DFT results

| compound | space group | method | result |
|---|---|---|---|
| LiMg5Ni2O8 | No. 71 | r²SCAN+U | density 4.28 g cm⁻³; energy relative to the most stable decomposition products 10 meV/atom |
| CaNi4O6 | No. 63 | r²SCAN+U | density 5.69 g cm⁻³; energy relative to the most stable decomposition products 54 meV/atom; total density of states (TDOS) at EF 0.35 per eV per atom |
| YI2 | No. 139 | r2SCAN | density 5.42 g cm⁻³; energy relative to the most stable decomposition products 159 meV/atom; E_coh per atom 3.53 eV atom⁻¹; total density of states (TDOS) at EF 0.36 per eV per atom |
| LiZnP | F-43m | r2SCAN | density 3.69 g cm⁻³; energy relative to the most stable decomposition products -132 meV/atom; E_coh per atom 2.80 eV atom⁻¹ |
| ReRuOsIr | No. 38 | r2SCAN | density 19.84 g cm⁻³; energy relative to the most stable decomposition products 1 meV/atom; E_coh per atom 7.44 eV atom⁻¹; total density of states (TDOS) at EF 0.50 per eV per atom |
| NaMo(PO4)F | C2/c | r2SCAN | density 3.92 g cm⁻³; E_coh per atom 5.16 eV atom⁻¹ |
| CoGaNbO6 | No. 30 | r²SCAN+U | density 5.82 g cm⁻³; total density of states (TDOS) at EF 0.088 per eV per atom |
| Ni2WO6 | P-3 | r²SCAN+U | density 5.59 g cm⁻³; energy relative to the most stable decomposition products 71 meV/atom |
| MgSc2MoO6 | No. 146 | r2SCAN | density 4.50 g cm⁻³; energy relative to the most stable decomposition products 123 meV/atom; E_coh per atom 6.30 eV atom⁻¹ |
| Ga2SiTe5 | No. 78 | r²SCAN+rVV10 | density 5.10 g cm⁻³; energy relative to the most stable decomposition products 12 meV/atom; E_coh per atom 3.19 eV atom⁻¹ |
| GdZrO4 | No. 2 | r2SCAN | density 6.91 g cm⁻³; energy relative to the most stable decomposition products 79 meV/atom; E_coh per atom 6.89 eV atom⁻¹ |
| Ru9Be3O4 | No. 156 | r2SCAN | density 9.69 g cm⁻³; energy relative to the most stable decomposition products 75 meV/atom; E_coh per atom 6.12 eV atom⁻¹; total density of states (TDOS) at EF 0.45 per eV per atom |
| Mg3MnNi3Rh | No. 166 | r2SCAN | density 6.22 g cm⁻³; energy relative to the most stable decomposition products 66 meV/atom; E_coh per atom 3.70 eV atom⁻¹; total density of states (TDOS) at EF 0.38 per eV per atom |
| P12O25 | No. 11 | r²SCAN+rVV10 | density 2.92 g cm⁻³; energy relative to the most stable decomposition products 10 meV/atom; E_coh per atom 5.11 eV atom⁻¹ |
| Pt3AgO | No. 12 | r2SCAN | density 15.91 g cm⁻³; energy relative to the most stable decomposition products 49 meV/atom; E_coh per atom 4.73 eV atom⁻¹; total density of states (TDOS) at EF 0.78 per eV per atom |
| Mg4HfN4 | No. 166 | r2SCAN | density 5.27 g cm⁻³; energy relative to the most stable decomposition products 208 meV/atom; E_coh per atom 4.65 eV atom⁻¹ |